When C2H8AgClN2O4 [P2_1/c] is calculated with r²SCAN+rVV10 shifted to the HSE06 gap, the photon energy at which the direct absorption coefficient reaches 1 μm⁻¹ is 5.25 eV, the calculated absorption onset energy minus bandgap is 0.11 eV, the photon energy at which the direct absorption coefficient reaches 10 μm⁻¹ is 5.55 eV, the α at 589 nm (direct transitions only) is 0.00 per μm and the limiting efficiency of a 0.5-micrometre-thick solar cell based on the direct absorption spectrum is 0.0 %.
When NaTl2GdF6 [I4/m] is calculated with HSE06, the calculated minimum direct energy gap is 5.34 eV and the calculated band gap with SOC is 5.11 eV.